Computed values

Task: estimate the r2SCAN+D4 result for PI4Cl3 [Cm].
Answer: ρ_calc 3.26 g/cm3

Q: What does r2SCAN+rVV10 give for Eu3PI3 [No. 11]?
A: The ρ_calc is 5.77 g/cm3, the energy relative to the most stable decomposition products is 11 meV atom⁻¹, the cohesion energy is 3.92 eV/atom and the density of states at the Fermi level is 0.26 per eV per atom.

Q: What does DFT (r2SCAN) give for Na3V4O8 [No. 25]?
A: The ρ_calc is 4.05 g/cm3, the energy relative to the most stable decomposition products is 33 meV atom⁻¹, the cohesion energy is 5.42 eV/atom and the density of states at the Fermi level is 0.16 per eV per atom.

Task: estimate the r2SCAN+U result for BeCoO2 [I-42d].
Answer: ρ_calc 4.61 g/cm3 and energy relative to the most stable decomposition products 47 meV atom⁻¹

Task: estimate the r2SCAN+U result for Lu2NiMnO6 [P21/c].
Answer: ρ_calc 8.83 g/cm3 and energy relative to the most stable decomposition products -13 meV atom⁻¹

Task: estimate the DFT (r2SCAN) result for Ba2LaCu2AuO7 [No. 47].
Answer: ρ_calc 7.54 g/cm3, energy relative to the most stable decomposition products 19 meV atom⁻¹, cohesion energy 4.97 eV/atom and density of states at the Fermi level 0.12 per eV per atom

Q: What does DFT (r2SCAN) give for KLi2Bi [No. 59]?
A: The ρ_calc is 3.74 g/cm3, the energy relative to the most stable decomposition products is -19 meV atom⁻¹ and the cohesion energy is 2.18 eV/atom.

Q: What does r2SCAN+rVV10 give for B7Se2 [No. 12]?
A: The ρ_calc is 3.76 g/cm3, the energy relative to the most stable decomposition products is 28 meV atom⁻¹, the cohesion energy is 5.63 eV/atom and the density of states at the Fermi level is 0.06 per eV per atom.

Task: estimate the DFT (r2SCAN) result for NaNbSe2 [No. 194].
Answer: ρ_calc 5.56 g/cm3 and cohesion energy 4.34 eV/atom

Q: What does DFT (r2SCAN) give for Si3O5F2 [No. 40]?
A: The ρ_calc is 1.46 g/cm3 and the cohesion energy is 6.09 eV/atom.

Q: What does DFT (r2SCAN) give for KMoF4 [No. 12]?
A: The ρ_calc is 3.43 g/cm3, the energy relative to the most stable decomposition products is 51 meV atom⁻¹ and the cohesion energy is 4.43 eV/atom.

Q: What does vdW-DF3-opt2 give for MoO2Br2 [Cc]?
A: The ρ_calc is 4.29 g/cm3 and the energy relative to the most stable decomposition products is -29 meV atom⁻¹.

Experimentally, CuAlS2 (I-42d) has a density of 3.47 g/cm³ (chalcopyrite).
Task: estimate the DFT (r2SCAN) result for chalcopyrite CuAlS2 [I-42d].
Answer: ρ_calc 3.50 g/cm3, energy relative to the most stable decomposition products -64 meV atom⁻¹ and cohesion energy 4.32 eV/atom

Q: What does r2SCAN+U give for BaFeTeO6 [P312]?
A: The ρ_calc is 5.14 g/cm3.

Task: estimate the DFT (r2SCAN) result for Ti2B2H3 [No. 166].
Answer: ρ_calc 4.23 g/cm3, energy relative to the most stable decomposition products 144 meV atom⁻¹, cohesion energy 4.68 eV/atom and density of states at the Fermi level 0.36 per eV per atom

Q: What does DFT (PBE) give for Co7Pt [No. 187]?
A: The ρ_calc is 10.90 g/cm3, the energy relative to the most stable decomposition products is 20 meV atom⁻¹, the cohesion energy is 5.11 eV/atom and the density of states at the Fermi level is 0.90 per eV per atom.